First-principles data

## RuTaAs in #62
DFT (PBEsol) results
E_f: -0.4 eV/atom

## TiZnBaSe4 in #125
r²SCAN+rVV10 results
E_f: -1.5 eV/atom

## Pd2Hf in #139
r2SCAN meta-GGA results
E_f: -0.8 eV/atom

## TiGeO4 in #30
r2SCAN meta-GGA results
E_f: -2.5 eV/atom